DFT results

We ran DFT-r2SCAN on Y2W2C3 (space group C2/m) and found that its interband imaginary permittivity ε″ at 0.5 eV is 32, its interband imaginary permittivity ε″ at 0.75 eV is 29, its interband imaginary permittivity ε″ at 1 eV is 24, its interband imaginary permittivity ε″ at 1.25 eV is 22, its interband imaginary permittivity ε″ at 1.5 eV is 18 and its interband imaginary permittivity ε″ at 2 eV is 15.

We ran DFT-r2SCAN on Cs2IrAgH6 (space group P-3m1) and found that its theoretical minimum direct band gap with spin-orbit coupling is 3.27 eV.

We ran DFT-r2SCAN on Ba4Sm4Zn3PtO15 (space group P63mc) and found that its splitting of the top two valence bands is 0.00 eV.

When Ba2Be2UO6 (space group R-3m) is calculated with r²SCAN+U, the shortest Be–O bond length is 1.54 Å, the shortest U–O bond length is 2.25 Å and the shortest Ba–O bond length is 2.89 Å.

When LiSrMnCl6 (space group C2) is calculated with r²SCAN+U+rVV10, the Curie temperature (Tc) is 9.5 K, the mean-field ordering temperature is 13 K, the θ_CW is 13 K, the bandwidth of the spin-wave dispersion is 2.9 meV, the spin-wave stiffness constant D is 11 meV Å² and the exchange constant A is 0.08 pJ/m.

When ScIr3B4 (space group P63/m) is calculated with DFT-r2SCAN, the mean Bader atomic volume of scandium is 9.0 Å³, the mean Bader atomic volume of iridium is 16.4 Å³ and the mean Bader atomic volume of boron is 6.9 Å³.

When Sc3Ir2Ga9 (space group Immm) is calculated with DFT-r2SCAN, the unscreened intraband plasma energy is 2.99 eV, the lowest of the three principal unscreened plasma energies is 2.75 eV, the energy of the lowest-lying plasmon is 15.45 eV, the solar energy absorption of an opaque layer is 45 %, the fraction of daylight transmitted by a 10-nm-thick film is 16 % and the width of the hyperbolic frequency range is 0.00 eV.

We ran r²SCAN+rVV10 on AuBiSb2 (space group C2/m) and found that its C_abs/V of a small sphere in water (400–700 nm) is 7.0 μm²/μm³ and its C_abs/V of a small sphere in water (700–1350 nm) is 1.7 μm²/μm³.

We ran DFT-r2SCAN on YTi4N6 (space group Cmcm) and found that its interband imaginary permittivity ε″ at 3 eV is 12 and its interband imaginary permittivity ε″ at 5 eV is 9.4.

We ran DFT-r2SCAN on Rb7N12Se (space group R-3) and found that its plasma frequency is 0.88 eV, its root mean square (RMS) electron velocity on the Fermi surface is 1.25 ×10⁵ m/s, its product of resistivity and mean free path is 86.2 ×10⁻¹⁶ Ω m², its minimum plasma frequency is 0.81 eV, its maximum plasma frequency is 0.92 eV and its resistivity scaling figure of merit ρλ for the best axis is 78.6 ×10⁻¹⁶ Ω m².

When ScTiP2 (space group R-3m) is calculated with DFT-r2SCAN, the modulus of the titanium nuclear quadrupole coupling e²Qq/h is 6.24 MHz, the highest ν_NQR(Ti) is 1.34 MHz, the main component V_zz of the EFG tensor at P is -0.30 ×10²¹ V/m² and the η_Q(P) is 0.00.

We ran r²SCAN+rVV10 on La4Bi2Sb (space group I-42d) and found that its plasma frequency is 1.48 eV, its root mean square (RMS) electron velocity on the Fermi surface is 1.69 ×10⁵ m/s, its product of resistivity and mean free path is 42.9 ×10⁻¹⁶ Ω m², its minimum plasma frequency is 1.45 eV, its maximum plasma frequency is 1.50 eV and its resistivity scaling figure of merit ρλ for the best axis is 40.8 ×10⁻¹⁶ Ω m².

When TiTaRh6 (space group P4/mmm) is calculated with DFT-r2SCAN, the interband imaginary permittivity ε″ at 0.5 eV is 21, the interband imaginary permittivity ε″ at 0.75 eV is 28, the interband imaginary permittivity ε″ at 1 eV is 47, the interband imaginary permittivity ε″ at 1.25 eV is 39, the interband imaginary permittivity ε″ at 1.5 eV is 37 and the interband imaginary permittivity ε″ at 2 eV is 46.

When Hg3TaSe2F6 (space group C2/m) is calculated with r²SCAN+rVV10, the E_hull is 17 meV/atom, the cohesive energy (E_coh) is 3.83 eV atom⁻¹, the calculated density is 7.25 g/cc and the E_form (SOC) is -2.049 eV atom⁻¹.

When La2Ir3CuAs4 (space group P-4m2) is calculated with DFT-r2SCAN, the interband imaginary permittivity ε″ at 3 eV is 12 and the interband imaginary permittivity ε″ at 5 eV is 9.2.

We ran DFT-r2SCAN on Sc3RuPt2Ge3 (space group Amm2) and found that its cell volume per atom is 16.8 Å^3/atom.